Simulation summary

the reaction CF3C(O)O* → CF2C(O)O* + F* on Ir(111) precovered with 7.8 F per nm², 1.03 nm² cell | harmonic transition-state theory on optB88-vdW//rev-vdW-DF2 (remark: the same calculation in rev-vdW-DF2 missed its lab check on clean surfaces' barriers) | log10 of the forward rate constant in s⁻¹ at 200 °C: -0.7 | log10 of the forward rate constant in s⁻¹ at 300 °C: 1.6 | log10 of the forward rate constant in s⁻¹ at 400 °C: 3.3 | log10 of the backward rate constant in site⁻¹ s⁻¹ at 300 °C and unit coverages: 9.6
elementary step RuCl2(CO)3* → RuCl2(CO)2* + CO* over Ru(0001) in the presence of 7.9 preadsorbed NH species per nm², in-plane cell area 1.02 nm² | harmonic transition-state theory on optB88-vdW//rev-vdW-DF2 (remark: the same calculation in rev-vdW-DF2 missed its lab check on clean surfaces' barriers; the layer rearranges into a higher form than its reference, and a lower one may exist; the barrier may be too high, as the path starts above the reactants' lowest state; may be too fast, as any rise to the separated fragments isn't counted) | log10 of the forward rate constant in s⁻¹ at 200 °C: 8.5 | log10 of the forward rate constant in s⁻¹ at 300 °C: 9.2 | log10 of the forward rate constant in s⁻¹ at 400 °C: 9.7
reaction Rh(Me-amd)(CO)2* → Rh(CO)2* + Me-amd* on Rh(111) precovered with 10.2 O per nm², 1.57 nm² cell, Me-amd: N,N'-dimethylacetamidinate | harmonic transition-state theory on RPBE//rev-vdW-DF2 (remark: DFT didn't follow the whole path; may be too fast, as any rise to the separated fragments isn't counted; the reactant is unbound in this method, so this means little) | log10 of the forward rate constant in s⁻¹ at 200 °C: 2.0 | log10 of the forward rate constant in s⁻¹ at 300 °C: 3.9 | log10 of the forward rate constant in s⁻¹ at 400 °C: 5.2
MoOCl3* → MoOCl2* + Cl* on Mo(110) precovered with 10.7 Si/nm², in-plane cell area 1.12 nm² | harmonic transition-state theory on optB88-vdW//rev-vdW-DF2 (remark: the same calculation in rev-vdW-DF2 missed its lab check on clean surfaces' barriers; the surface itself rearranges; may be too fast, as any rise to the separated fragments isn't counted) | log10 of the forward rate constant in s⁻¹ at 200 °C: 10.2 | log10 of the forward rate constant in s⁻¹ at 300 °C: 10.7 | log10 of the forward rate constant in s⁻¹ at 400 °C: 11.1
reaction Al(CH3CH(CH2)CH3)2I* → Al(CH3CH(CH2)CH3)I* + CH3CH(CH2)CH3* on Al/Cu-terminated θ-CuAl2(101) | harmonic transition-state theory on RPBE//rev-vdW-DF2 | log10 of the forward rate constant in s⁻¹ at 200 °C: 7.0 | log10 of the forward rate constant in s⁻¹ at 300 °C: 8.0 | log10 of the forward rate constant in s⁻¹ at 400 °C: 8.6 | log10 of the backward rate constant in site⁻¹ s⁻¹ at 300 °C and unit coverages: 5.2 | log10 of the probability of reaction per surface impingement from the gas at 300 °C: -9.1
reaction Hf(HCl)CpNCl* → HfCpNCl* + HCl* on Hf/N-terminated HfN(100) | harmonic transition-state theory on r2SCAN+rVV10//rev-vdW-DF2 (remark: the same calculation in rev-vdW-DF2 missed its lab check on barriers; an earlier saddle may be higher; a reactant or product has no intact minimum) | log10 of the forward rate constant in s⁻¹ at 200 °C: 5.5 | log10 of the forward rate constant in s⁻¹ at 300 °C: 7.0 | log10 of the forward rate constant in s⁻¹ at 400 °C: 8.0
Ta(NH)F5(ads) → Ta(NH)F4(ads) + F(ads) on ε-TaN(10-11) (N termination) | harmonic transition-state theory on r2SCAN+rVV10//rev-vdW-DF2 (remark: the same calculation in rev-vdW-DF2 missed its lab check on barriers) | log10 of the forward rate constant in s⁻¹ at 200 °C: 11.5 | log10 of the forward rate constant in s⁻¹ at 300 °C: 11.8 | log10 of the forward rate constant in s⁻¹ at 400 °C: 11.9 | log10 of the backward rate constant in site⁻¹ s⁻¹ at 300 °C and unit coverages: 1.3
H atom transfer from adsorbed CH3N(CH2)CH2 to the Al-terminated NiAl(100) surface, leaving CH3N(CH)CH2* | harmonic transition-state theory on optB88-vdW//rev-vdW-DF2 (remark: the same calculation in rev-vdW-DF2 missed its lab check on barriers) | log10 of the forward rate constant in s⁻¹ at 200 °C: 2.5 | log10 of the forward rate constant in s⁻¹ at 300 °C: 4.6 | log10 of the forward rate constant in s⁻¹ at 400 °C: 6.0 | log10 of the backward rate constant in site⁻¹ s⁻¹ at 300 °C and unit coverages: 2.5
the reaction Si3H8* → SiH3SiH2SiH2* + H* on Si-terminated C54-TiSi2(111) precovered with 3.7 N(CH3)2 per nm², 1.36 nm² cell | harmonic transition-state theory on r2SCAN+rVV10//rev-vdW-DF2 (remark: the same calculation in rev-vdW-DF2 missed its lab check on clean surfaces' barriers; an adsorbed state may be short-lived; it may split as it lands; the surface itself rearranges; the layer rearranges into a higher form than its reference, and a lower one may exist) | log10 of the forward rate constant in s⁻¹ at 200 °C: 0.9 | log10 of the forward rate constant in s⁻¹ at 300 °C: 2.6 | log10 of the forward rate constant in s⁻¹ at 400 °C: 3.7